mBEEF gives AlB2-type calcium disilicide (at 5 GPa) an electronic density of states near the Fermi level (within about 0.2 eV) of 0.425 states/eV per atom and a Fermi velocity averaged over the Fermi surface of 7.058 10⁵ m/s. WC gives Mn<sub>2</sub>NiPt<sub>9</sub> in P-3m1 (+1.6% biaxial strain in the (0001) plane) an electronic density of states near the Fermi level (within about 0.4 eV) of 1.112 states/eV per atom, a spin polarization near the Fermi level of 0.93 % and a maximum site-projected spin moment of 3.720 μ_B. GGA-PBEsol gives Hf<sub>3</sub>MoSi<sub>2</sub> in Cmmm a bulk modulus B of 160 GPa. SOGGA predicts that LaHf<sub>2</sub>Zn<sub>3</sub>In<sub>6</sub> in C2/m has an E<sub>form</sub> of -0.3 eV/atom.